First-principles data

Within DFT-r2SCAN, Al,Si-codoped polar orthorhombic (Pca2_1) Hf0.5Zr0.5O2 with Al on 6.25% and Si on 3.12% of the cation sites and compensating vacancies on 1.56% of the O sites (stress-free, one quasi-random Zr15Hf14Al2SiO63 cell, single domain, axis 1 the long one and 3 along the polarization as counted from fluorite) (remark: not checked against measurements; the polar phase is strongly distorted) is found to have a stiffness coefficient C11 of 272 GPa, a stiffness coefficient C22 of 386 GPa, a stiffness coefficient C33 of 390 GPa, a stiffness coefficient C23 of 135 GPa, a stiffness coefficient C13 of 79 GPa and a stiffness coefficient C12 of 112 GPa.
Within DFT-r2SCAN, an O atom (bonded to 3 In at 2.07 to 2.17 Å) in amorphous In-Ga mixed oxide with a molar In-to-Ga ratio of 3:1 (defect-free, quenched sample 4) (remark: such values missed their lab check; a learned potential made the glass) is found to have a ¹⁷O QCC (C_Q) of 5.00 MHz and an asymmetry η_Q of the quadrupole coupling tensor of 0.89.
Ga on Zn's site next to Li on Zn's site in InGaZnO4 in P2/m (with its cations ordered, in its lowest form at each charge) was studied in DFT-HSE06 (remark: not checked against measurements), where its trace of the relaxation volume tensor for q = +1, E_F at the VBM equals -0.5 Å³ and its trace of the relaxation volume tensor for q = +1, E_F at the CBM equals 3.2 Å³.
The reaction Ru(dmbd)(CO)3 → Ru(dmbd)(CO)2* + CO (Ru(dmbd)(CO)3 = tricarbonyl(2,3-dimethylbutadiene)ruthenium) on Cl/Si(100)-(2×1) at one Cl per dimer atom (1.18 nm² cell, gas at 10 Pa) was studied in transition-state theory on r²SCAN+rVV10 (remark: this method missed its lab check on sticking probabilities; the saddle may be that of another motion), where its base-10 logarithm of the per-site net rate in s⁻¹ at 150 °C, assuming no competing reactions equals -16.2, its base-10 logarithm of the per-site net rate in s⁻¹ at 250 °C, assuming no competing reactions equals -13.1, its base-10 logarithm of the per-site net rate in s⁻¹ at 350 °C, assuming no competing reactions equals -10.9 and its base-10 logarithm of the per-site net rate in s⁻¹ at 450 °C, assuming no competing reactions equals -9.3.
Within optB88-vdW, GaMe3 adsorbed on bare C54-TiSi2(001) (coverage 0.64 per nm², intact) (remark: not checked against measurements; the thin slab distorts; the surface is metastable, as it has a lower form; at best metastable, as a reacted form is lower in r2SCAN+rVV10) is found to have a ΔE_ads (negative means binding) of -1.42 eV.
Within HSE06 on r²SCAN geometries, an O atom (bonded to 2 In and 2 Zn; 2.74 Å from the defect) at an O vacancy holding one H (charge -1; as H on metal; the missing O was bonded to 1 In, 1 Ga and 2 Zn; nearest metals In at 1.7 Å, In at 2.1 Å, Zn at 2.2 Å, Ga at 2.7 Å and Zn at 3.2 Å) in amorphous phase of In-Ga-Zn-O with 1:1:2 cation stoichiometry (remark: such values missed their lab check; a learned potential made the glass; metals trap two of the electrons, and in HSE06 such forms are almost never as stable as charge +1; includes a lasting rearrangement of the glass) is found to have a ¹⁷O QCC (C_Q) of -2.88 MHz.
A Zn atom (neighbours O at 1.84, 1.90 and 1.98 Å; nearest metal Ga at 2.68 Å; 2.21 Å from the defect) at an O vacancy (charge +1; the missing O was bonded to 2 Ga and 2 Zn; nearest metals Ga at 1.8 Å, Zn at 2.2 Å, Zn at 2.4 Å, Ga at 3.0 Å and Zn at 3.1 Å) in amorphous In-Ga-Zn oxide (In:Ga:Zn = 1:3:6) was studied in LAK on r²SCAN geometries (remark: a learned potential made the glass; it may ionize in a larger cell; this form is never the stable one in HSE06), where its s contribution to the local spin moment in the PAW sphere equals 0.003 electrons, its n_p↑ − n_p↓ within the atomic PAW sphere equals 0.015 electrons and its atomic d spin population ρ_d within the PAW radius equals 0.015 electrons.
The reaction Mo(CO)6 → Mo(CO)5* + CO* at a full inhibitor layer of ethanol (bound by EtOH → C2H5O* + ½ H2; 6.7 per nm²), less one molecule per cell, on clean W(110) (1.48 nm² cell, gas at 10 Pa) was studied in transition-state theory on r²SCAN+rVV10 (remark: not checked against measurements; from a constrained structure, not a true saddle; other bonds change too; the inhibitors move aside, over an unknown barrier; the reference layer relaxed to a lower form; the top may be a constrained point on the way into the layer; with estimated vibrations), where its base-10 logarithm of the per-site net rate in s⁻¹ at 150 °C, assuming no competing reactions equals -16.6, its base-10 logarithm of the per-site net rate in s⁻¹ at 250 °C, assuming no competing reactions equals -13.8 and its base-10 logarithm of the per-site net rate in s⁻¹ at 350 °C, assuming no competing reactions equals -11.9.